trigonal InBaIO6 [#149] (at 300 K) was studied in r²SCAN, where its 50% quantile of the κ_L-weighted phonon frequency distribution for a 100 nm grain size equals 60 cm-1 and its 90% quantile of the κ_L-weighted phonon frequency distribution for a 100 nm grain size equals 216 cm-1.

Within r²SCAN, monoclinic CdRbPO4 [#11] (at 300 K) is found to have a 50% quantile of the κ_L-weighted phonon frequency distribution for a 100 nm grain size of 42 cm-1 and a 90% quantile of the κ_L-weighted phonon frequency distribution for a 100 nm grain size of 175 cm-1.

Within r²SCAN, rhombohedral MgSiF6 [#148] (at 600 K) is found to have a 50% quantile of the κ_L-weighted phonon frequency distribution for a 100 nm grain size of 89 cm-1 and a 90% quantile of the κ_L-weighted phonon frequency distribution for a 100 nm grain size of 482 cm-1.

Within r²SCAN, monoclinic SiPN3 [#9] (at 300 K) is found to have a 50% quantile of the κ_L-weighted phonon frequency distribution for a 100 nm grain size of 183 cm-1 and a 90% quantile of the κ_L-weighted phonon frequency distribution for a 100 nm grain size of 351 cm-1.

Ca3Ga2N4 [C2/m] (at 600 K) was studied in r²SCAN, where its 50% quantile of the κ_L-weighted phonon frequency distribution for a 100 nm grain size equals 103 cm-1 and its 90% quantile of the κ_L-weighted phonon frequency distribution for a 100 nm grain size equals 295 cm-1.

Within r²SCAN+U, orthorhombic beryllium chromium oxide BeCr2O4 [#62] (at 600 K) is found to have a 50% quantile of the κ_L-weighted phonon frequency distribution for a 100 nm grain size of 146 cm-1 and a 90% quantile of the κ_L-weighted phonon frequency distribution for a 100 nm grain size of 291 cm-1.

Within r²SCAN, Y6MnSi2S14 [P3] (at 600 K) is found to have a 50% quantile of the κ_L-weighted phonon frequency distribution for a 100 nm grain size of 47 cm-1 and a 90% quantile of the κ_L-weighted phonon frequency distribution for a 100 nm grain size of 112 cm-1.

Within r²SCAN, zincblende MnSe [#216] (at 300 K) is found to have a 50% quantile of the κ_L-weighted phonon frequency distribution for a 100 nm grain size of 50 cm-1 and a 90% quantile of the κ_L-weighted phonon frequency distribution for a 100 nm grain size of 112 cm-1.

Within r²SCAN, rhombohedral magnesium indium titanium oxide MgIn2TiO6 [#146] (at 600 K) is found to have a 50% quantile of the κ_L-weighted phonon frequency distribution for a 100 nm grain size of 75 cm-1 and a 90% quantile of the κ_L-weighted phonon frequency distribution for a 100 nm grain size of 157 cm-1.

Within r²SCAN, SrScAsH2 [Cmcm] (at 300 K) is found to have a 50% quantile of the κ_L-weighted phonon frequency distribution for a 100 nm grain size of 102 cm-1 and a 90% quantile of the κ_L-weighted phonon frequency distribution for a 100 nm grain size of 187 cm-1.

Within r²SCAN, monoclinic SrPO3F [#14] (at 300 K) is found to have a 50% quantile of the κ_L-weighted phonon frequency distribution for a 100 nm grain size of 60 cm-1 and a 90% quantile of the κ_L-weighted phonon frequency distribution for a 100 nm grain size of 164 cm-1.

Within r²SCAN, ZnZrF6 [R-3] (at 300 K) is found to have a 50% quantile of the κ_L-weighted phonon frequency distribution for a 100 nm grain size of 65 cm-1 and a 90% quantile of the κ_L-weighted phonon frequency distribution for a 100 nm grain size of 200 cm-1.

GaO [P41212] (at 300 K) was studied in r²SCAN, where its 50% quantile of the κ_L-weighted phonon frequency distribution for a 100 nm grain size equals 70 cm-1 and its 90% quantile of the κ_L-weighted phonon frequency distribution for a 100 nm grain size equals 213 cm-1.

Ba2LaAsO6 [Fm-3m] (at 300 K) was studied in r²SCAN, where its 50% quantile of the κ_L-weighted phonon frequency distribution for a 100 nm grain size equals 114 cm-1 and its 90% quantile of the κ_L-weighted phonon frequency distribution for a 100 nm grain size equals 239 cm-1.

Within r²SCAN+rVV10, tetragonal BaGe2As2 [#105] (at 300 K) is found to have a 50% quantile of the κ_L-weighted phonon frequency distribution for a 100 nm grain size of 39 cm-1 and a 90% quantile of the κ_L-weighted phonon frequency distribution for a 100 nm grain size of 100 cm-1.

Within r²SCAN+rVV10, rhombohedral In4HgAs4Se [#160] (at 600 K) is found to have a 50% quantile of the κ_L-weighted phonon frequency distribution for a 100 nm grain size of 53 cm-1 and a 90% quantile of the κ_L-weighted phonon frequency distribution for a 100 nm grain size of 114 cm-1.